freestanding (112)-oriented tetragonal ZrO2 (P42/nmc) thin film with a thickness of 8 cation layers, indexed on a 3.6 × 3.6 × 5.2 Å cell, with 3 NH3 taken up on each face per 37 Å² cell / r2SCAN+rVV10 (remark: not checked against measurements; only metastable; rough) / triplet–singlet energy difference (positive when the singlet is lower) 4.5 eV
freestanding (001)-oriented tetragonal Hf0.5Zr0.5O2 (P42/nmc) thin film with a thickness of 6 cation layers, indexed on a 3.6 × 3.6 × 5.2 Å cell, Hf and Zr in alternate planes, with 2 × (O added as a peroxide) on each face per 26 Å² cell / r2SCAN+rVV10 (remark: not checked against measurements; rough) / triplet–singlet energy difference (positive when the singlet is lower) 4.0 eV